First-principles data

Formula, Symmetry, Case, Theory, Remark, Result
bare (100) face of TiN, -, "surface Ti atom (bonded to 5 N and H; 0.2 Å below the adsorbate-free surface's top heavy atom) beside the adsorbed product of the step Ta(NtBu)(NEt2)3 → Ta(NtBu)(NEt2)2* + NEt2*, surface coverage 0.86 nm⁻²", r2SCAN ΔSCF on r2SCAN+rVV10 geometries, "its lab check passed, but had no case like this; its calibration, in a metal, may not carry over; the product may have lower forms", "core-level Ti 2p3/2 binding energy (from the Fermi level, calibrated to one measured line) 454.70 eV"
suspended 8-cation-layer-thick TiO2 membrane cut parallel to the (100) plane of anatase (I41/amd), -, "each face: 2 O sites substituted by 2 Cl per site, 2×1 cell, 72 Å²", one-shot HSE06 on r2SCAN+rVV10 orbitals and geometries, not checked against measurements; one-shot gaps come out too wide in this compound; the k-mesh can miss a band edge, electron affinity (mean of both faces) 5.03 eV; theoretical band gap (counting any surface states) 4.03 eV
dissociation of adsorbed AlHF2 into adsorbed AlHF and F on Ir(111), -, -, harmonic transition-state theory on rev-vdW-DF2, this method missed its lab check on barriers; no saddle was found on the path, log10 of the reaction probability per collision from the gas (300 °C) 0.0
TiSi2, Cmcm, "(100) surface, C49 structure, axes a < c < b, 15.9 Å slab, relaxed in the 1×1 cell, a cut that shares one atomic plane's atoms between the two sides, with 1 Ti and 1 Si per cell outermost on one side and 1 Ti and 3 Si per cell on the other, on the side cut with 1 Ti and 3 Si per cell outermost, for the Si atom 1.02 Å below the outermost atom", r2SCAN meta-GGA, r2SCAN probably overstates the clean faces' magnetism, outward displacement from the bulk site -0.01 Å; lateral displacement from the bulk site 0.45 Å; Bader charge -0.60 e; shortest Si-Si distance 2.312 Å; atomic magnetic moment 0.00 μB